Calculated properties

Within r2SCAN, the Mg-Pd-Cu-Ag compound Mg4Pd2CuAg (R-3m) is found to have a permittivity at 633 nm (ε1) of -11 and a permittivity at 633 nm (ε2) of 4.0.
Within r2SCAN, terbium dysprosium silver sulfide (TbDyAg2S4) (Cmm2) (remark: 4f levels left out) is found to have an energy above hull of 0.0 meV/atom and a density of 6.30 g/cm³.